compound	case	theory	remark	result
an O vacancy near the interface of amorphous SiO2 on β-Ga2O3(-201)	2.9 Å into the β-Ga2O3 from interface 1, at a site bonded to 4 Ga	HISS	one site in one model; a metastable level in HSE06; not converged with the cell's size; the same calculation in HSE06 missed its lab check	E(+2/+1) − E_V(β-Ga2O3) 4.17 eV; E(-1/-2) − E_V(β-Ga2O3) 3.88 eV
interstitial O near the interface of amorphous Al2O3 on β-Ga2O3(-201)	4.2 Å into the β-Ga2O3 from interface 1, bonded to 2 O at charge +2, bonded to 3 Ga at charge -2	TASK	one site in one model; not converged with the cell's size; the same calculation in HSE06 missed its lab check	E(0/-2) − E_V(β-Ga2O3) 2.26 eV